Calculated properties

α-cristobalite SiO2(101) terminated by 4.9 non-geminal single silanol groups per nm², reaction O-Mn(C5H5)* + N2H4 → O-Mn(NHNH2)* + CpH (co-reactant's ligand exchange; following O-H* + MnCp2 → O-Mn(C5H5)* + CpH; the grafted Mn is bonded to one O and one OH of the surface), 1.63 nm² cell
functional: ωB97M-V//r2SCAN+rVV10
remark: not checked against measurements; other bonds change too; the reference surface isn't in its lowest form
reaction energy ΔE, separated reactants → separated products: 0.44 eV
energy of reaction from isolated reactants to adsorbed products, before any product desorbs: -0.47 eV
desorption energy of the gaseous product: 0.91 eV

the reaction SiH2Cl2* → SiHCl2* + H* on Si-terminated CoSi2(111) precovered with 2.7 Me-amd per nm², 1.49 nm² cell, Me-amd: N,N'-dimethylacetamidinate
functional: RPBE//rev-vdW-DF2
remark: not checked against measurements; the layer rearranges into a lower form than its reference; the layer has a lower arrangement that the search missed
ΔE_rxn (species adsorbed separately): -0.28 eV

B- and P-doped silica glass with B:P:Si = 3:2:14 (simulated as Si28B6P4O75), reaction B-O + CH3OH → B-OCH3 + H-O of one molecule with one B-O bond, at one 1.38 Å bond picked for a low transition state, with the attacked B bonded to 3 O, and the leaving O to 1 B and 1 Si at an angle of 127° to the bond
functional: r2SCAN on r2SCAN+rVV10 geometries
remark: the same calculation in r2SCAN+rVV10 missed its lab check on reaction energies; the glass is a bond-switching model
ΔrE relative to the infinitely separated molecule and glass, negative if exoergic: -0.32 eV

the reaction CH2C(C)CH2* → CH2C(C)CH* + H* on Al/Ru-terminated RuAl(110)
functional: optB88-vdW//rev-vdW-DF2
remark: not checked against measurements
ΔE_rxn (species adsorbed separately): 0.03 eV

the reaction SiF* → F* + Si* on Pt(111)
functional: rev-vdW-DF2
remark: not checked against measurements
ΔE_rxn (species adsorbed separately): 2.46 eV

the reaction O2* → 2 O* on Ir(211) precovered with 9.1 O per nm², 1.09 nm² cell
functional: rev-vdW-DF2
remark: not checked against measurements; the layer rearranges into a higher form than its reference, and a lower one may exist; the layer has a lower arrangement that the search missed; the search may have missed a lower arrangement of the layer
ΔE_rxn (species adsorbed separately): -1.28 eV

reaction Al(N(CH3)2)2(Cp)* → Al(N(CH3)2)2* + (Cp)* on Al/Cu-terminated θ-CuAl2(101)
functional: RPBE//rev-vdW-DF2
remark: this method puts whole depositions too far uphill; the surface itself rearranges
ΔE_rxn (species adsorbed separately): -0.01 eV

Ge(111), with one H on each top Ge atom, etch step (*Ge)GeCl3 → *GeCl + GeCl2(g) (GeCl2 leaving), 1.25 nm² cell
functional: rev-vdW-DF2//r2SCAN+rVV10
remark: r2SCAN+rVV10 missed its lab check on desorption
energy change on reaction to the separated products: 0.86 eV
desorption energy of the gas-phase product: 0.53 eV

amorphous SiOₓ with x = 1.75 (modelled as Si40O70), reaction Si-Si + NH3 → Si-NH2 + H-Si of one molecule with one Si-Si bond, lowest found in a search over such bonds
functional: r2SCAN+rVV10
remark: this method missed its lab check on reaction energies; the glass is a bond-switching model
ΔrE relative to the infinitely separated molecule and glass, negative if exoergic: -0.93 eV

the reaction WO2Cl2* + Si* → WO2Cl* + SiCl* on Si-terminated tetragonal WSi2(112) precovered with 12.9 O per nm², 1.24 nm² cell
functional: RPBE//rev-vdW-DF2
remark: this method puts whole depositions too far uphill; the surface itself rearranges; an adsorbed state may be short-lived; it may split as it lands; the layer rearranges into a higher form than its reference, and a lower one may exist; may include a further rebuilding of the surface
ΔE_rxn (species adsorbed separately): 0.12 eV

reaction Si2H6* → 2 SiH3* on Ni-terminated δ-Ni2Si(100) (axes b < a < c) precovered with 2.9 PF3 per nm², 1.05 nm² cell
functional: optB88-vdW//rev-vdW-DF2
remark: not checked against measurements; the layer rearranges into a higher form than its reference, and a lower one may exist; it may split as it lands
ΔE_rxn (species adsorbed separately): -0.45 eV

a-Si3N4 with 4.3 NH2/nm² and 4.3 NH/nm², etch step (*N)3Si(NH2) + HCl(g) → (*N)3SiCl + NH3(g) (HCl replacing NH2), at the Si that starts bonded to N at 1.72, N at 1.75, N at 1.77 and N at 1.77 Å, whose 1.72 Å bond breaks, 1.16 nm² cell
functional: r2SCAN+rVV10
remark: not checked against measurements; its edge-sharing tetrahedra may be unusually reactive; one patch of a glass that a learned potential made; one site of one small amorphous model; the surface is metastable, as it has a lower form
overall reaction energy (isolated reactants to isolated products): -0.59 eV
ΔE_rxn from isolated reactants to adsorbed products (before desorption): -1.01 eV
desorption energy of the gas-phase product: 0.42 eV